Calculated properties

cubic BZO [Pm-3m, no. 221] by DFT-r2SCAN -> hydrogenic acceptor level depth EA − EV 20.91 meV, effective Bohr radius of a hydrogenic acceptor 6.1 Å, static relative permittivity εr screening a point charge 54.3